Q: What does r2SCAN+rVV10 give for the reaction HfCl4 → HfCl3* + Cl* at a full inhibitor layer of aniline (bound by aniline → C6H6N* + ½ H2; 3.3 per nm²), less one molecule per cell, on bare Ru(10-10) (0.92 nm² cell) (remark: r2SCAN+rVV10's magnetism here may be an artefact)?
A: The Bader charge of the reacting Hf atom at the transition state is 2.39 e and the Bader charge of the reacting Cl atom at the transition state is -0.62 e.